{"formula": "GaBrI2", "sg": "P-1", "case": "under 2 GPa", "xc": "HSE06+D3", "mean atomic volume [Å³/atom]": 34.4}
{"formula": "CaCuGaAl2", "sg": "I4mm", "xc": "DFT-PBEsol", "mean atomic volume [Å³/atom]": 18.2}